DFT results

formula, symmetry, method, result
V3WMo, C2/m, r2SCAN, unscreened plasma energy of the conduction electrons 5.47 eV; minimum Drude plasma frequency over polarization directions 5.20 eV; lowest plasmon energy ħω_pl 11.01 eV; −Re(ε)/Im(ε) at a wavelength of 633 nm 0.04; opaque-surface solar absorptance α_sol 34 %; luminous transmittance of a 10 nm thick film 16 %
Cs₂AgSb, "Cmcm, no. 63", r2SCAN+rVV10, "per-atom electron population of the occupied Sb(5p) states 4.5; antimony 5p band centre (filled states only, valence band top at zero) -0.87 eV"
BaMgPt₂Ga, "I4̄m2, no. 119", r2SCAN, colour parameter L* 77; color coordinate a* 4; CIE 1976 b* coordinate 10; CIELAB chroma C* 11
C₁₃H₁₉NO₅, "P2₁, no. 4", r2SCAN+rVV10, formation enthalpy -0.27 eV/atom
Nb₅Al₂Sb, "I4/mcm, no. 140", r2SCAN, interband ε2 at 0.5 eV 73; interband ε2 at 0.75 eV 52; interband ε2 at 1 eV 39; interband ε2 at 1.25 eV 29; interband ε2 at 1.5 eV 24; interband ε2 at 2 eV 21
Y(CN2)F, Cmcm, r2SCAN, elastic stiffness C44 65.1 GPa; elastic stiffness C55 68.4 GPa; elastic stiffness C66 46.4 GPa
Hg₃TeO₆, "Ia3̄, no. 206", r2SCAN, convex hull distance ΔE_hull 0.0 meV atom⁻¹; cohesive energy Ec 2.78 eV/atom; D_calc 8.75 g/cm³; E_form (SOC) -0.699 eV/atom
TlMgNpCl₆, "P3̄1c, no. 163", r2SCAN+U, mean Bader effective charge QB of Tl 0.81 e; mean Bader effective charge QB of Mg 1.74 e; mean Bader effective charge QB of Np 2.12 e; mean Bader effective charge QB of Cl -0.78 e